Simulation summary

Pb4SnSe5 (space group I4/mmm) was studied in PBEsol, where its enthalpy of formation equals -0.5 eV atom⁻¹.
rhombohedral BGaP₂ (space group R3m) was studied in PET-OMat-S (machine-learned potential), where its enthalpy of formation equals -0.2 eV atom⁻¹.
Within SevenNet-0+D3(BJ) (machine-learned potential), triclinic Ge₃Li₄O₁₀Si (space group P1) is found to have an enthalpy of formation of -2.1 eV atom⁻¹.
Within PBE+D3(BJ), a sheet of GaTeCl (space group Pnnm) (1 layer) is found to have an enthalpy of formation of -0.7 eV atom⁻¹.
Within SevenNet-l3i5+D3(BJ) (machine-learned potential), an ultrathin sheet of monoclinic BiSbTe₃ (space group P2/m) (number of layers: 1) is found to have an enthalpy of formation of -0.1 eV atom⁻¹.
Within TPSS, hexagonal Cr₂HfN₆Zr₃ (space group P6̄2m) (remark: doubtful: it includes the strain energy of another functional's geometry) is found to have an enthalpy of formation of -1.2 eV atom⁻¹.
cubic AlCuRu (space group F4̄3m) was studied in PET-OMAD-S (machine-learned potential), where its enthalpy of formation equals 0.2 eV atom⁻¹.
Within PBEsol, tetragonal Pt₄Ru (space group I4/mmm) (remark: doubtful: it includes the strain energy of another functional's geometry) is found to have an enthalpy of formation of 0.0 eV atom⁻¹.
tetragonal BaO₁₂Sn₄Sr₃ (space group P4̄2m) was studied in r2SCAN (remark: doubtful: it includes the strain energy of another functional's geometry), where its enthalpy of formation equals -2.5 eV atom⁻¹.
Within WC, monoclinic GaO₃Sc (space group Cm) (remark: doubtful: it includes the strain energy of another functional's geometry) is found to have an enthalpy of formation of -2.8 eV atom⁻¹.
orthorhombic AlSbZr₂ (space group Pmn2₁) was studied in PBE, where its enthalpy of formation equals -0.6 eV atom⁻¹.
WSSe (space group R3m) was studied in PET-OMat-S (machine-learned potential) (remark: doubtful: it includes the strain energy of another functional's geometry), where its enthalpy of formation equals -0.7 eV atom⁻¹.
Within PBE, monoclinic C₄N₄Ti₃V₂Zr₃ (space group P2/m) is found to have an enthalpy of formation of -1.2 eV atom⁻¹.
Within PBE, AlCNb₂ MAX phase is found to have an enthalpy of formation of -0.6 eV atom⁻¹.
Within r2SCAN, orthorhombic CoFe₂ (space group Fmmm) (remark: doubtful: it includes the strain energy of another functional's geometry) is found to have an enthalpy of formation of -0.1 eV atom⁻¹.
CsAg2I3 (space group Cmcm) was studied in PET-OMAD-S (machine-learned potential), where its enthalpy of formation equals -0.8 eV atom⁻¹.
monoclinic CoCu₄ (space group C2/m) was studied in MACE-MPA-0 (machine-learned potential), where its enthalpy of formation equals 0.1 eV atom⁻¹.
Within PET-OMat-S (machine-learned potential), hexagonal Co₃GeSi₂Ti₃ (space group P6̄) is found to have an enthalpy of formation of -0.7 eV atom⁻¹.
Within WC, rhombohedral CoNi (space group R3̄m) (remark: doubtful: it includes the strain energy of another functional's geometry) is found to have an enthalpy of formation of 0.0 eV atom⁻¹.
Within PBEsol, monoclinic Ba₄Ge₃Si₅ (space group C2) is found to have an enthalpy of formation of -0.4 eV atom⁻¹.
monoclinic Sb₄Se₃Te₃ (space group C2/m) was studied in r2SCAN+D3(BJ) (remark: doubtful: it includes the strain energy of another functional's geometry), where its enthalpy of formation equals -0.2 eV atom⁻¹.
Within SevenNet-0 (machine-learned potential), Y2TaNbO8 (space group C2) is found to have an enthalpy of formation of -3.2 eV atom⁻¹.
Within PBEsol, cubic Cu₂O (space group Pn3̄m) is found to have an enthalpy of formation of -0.4 eV atom⁻¹. In experiments on it, the formation enthalpy is -39.8 kcal/mol (298 K).
Within r2SCAN+D4, an ultrathin sheet of brucite H₂MgO₂ (space group P3̄m1) (number of layers: 1) (remark: doubtful: it includes the strain energy of another functional's geometry) is found to have an enthalpy of formation of -1.9 eV atom⁻¹.